SiMe2(NMe2)2 adsorbed on bare Rh(111), molecularly adsorbed at 1.01 per nm² by r²SCAN+rVV10 -> shortest bond length between an N atom of the adsorbate and an Rh atom of the surface 2.23 angstrom, largest Δr(Si–N) upon adsorption 0.078 angstrom, largest Δr(C–N) upon adsorption 0.042 angstrom, largest Δr(Si–C) upon adsorption -0.018 angstrom